Calculated properties

TaNbN2 (space group Amm2) | optB88-vdW | ΔEf: -1.25 eV atom⁻¹
La5ScIn2N2 (space group I4/mmm, No. 139) | r²SCAN | ΔEf: -1.04 eV atom⁻¹
Mo6BGe2 (space group P-31m, No. 162) | PET-MAD-S 1.6 (machine-learned potential) | ΔEf: 0.26 eV atom⁻¹
Ag2RuBr6 (space group R-3) | r2SCAN+rVV10 | ΔEf: -0.61 eV atom⁻¹
VCr3 (space group Immm, No. 71) | MACE-MPA-0 (machine-learned potential) | ΔEf: -0.03 eV atom⁻¹
Cd2SnSiP4 (space group I-4) | LDA (remark: doubtful: it includes the strain energy of another functional's geometry) | ΔEf: -0.13 eV atom⁻¹
CsKLi2ZrSe4 (space group P2, No. 3) | r²SCAN | ΔEf: -1.52 eV atom⁻¹
MgPdAu6 (space group I4/mmm, No. 139) | TM | ΔEf: -0.23 eV atom⁻¹